compound, space group, system, method, result
monoclinic HgAg2GeS4, "Pc, no. 7", (010) surface plane, r²SCAN, surface energy per unit area 0.2 J m⁻²
tetragonal BeCd3Se4, "I-42m, no. 121", -, r²SCAN, E_f -0.8 eV atom⁻¹
tetragonal GeMoO4, "I4_1md, no. 109", "temperature: 300, mass of: Ge, mass: 28.0", "Boltzmann equation in r2SCAN, with Ge's mass set to 28", "mean relative phonon linewidth at 300 K (BTE, r2SCAN, one element's mass changed) 0.96 %; relative coherence contribution to the lattice thermal conductivity at 300 K (BTE, r2SCAN, one element's mass changed) 1.87 %; r2SCAN BTE 4ph share of heat-carrying phonon scattering at T = 300 K with mass substitution on one element 2.0 %; phonon mean free path at 50% cumulative lattice thermal conductivity at 300 K (BTE, r2SCAN, one element's mass changed) 62.6 nm"
cubic PaCsO3, "Pm-3m, no. 221", -, r²SCAN, density ρ 7.87 g cm⁻³; formation energy with respect to competing phases 5 meV per atom; E_coh 6.41 eV atom⁻¹
orthorhombic Ag2SeO4, "Fddd, no. 70", -, HSE06, computed bandgap 2.1 eV
RaMo3O10, P21/c, -, r2SCANh, atomic volume 14 Å³ per atom
cubic RuZnLaSrO6, "F-43m, no. 216", -, r²SCAN, largest atomic magnetic moment 1.55 μB; saturation magnetisation μ_0M_s 0.00 T; min(E_non-FM) − E_FM -40 meV per magnetic atom
orthorhombic HgMg2S3, "Cmc2_1, no. 36", -, r²SCAN, magnetic moment per atom 0.0 μ_B/atom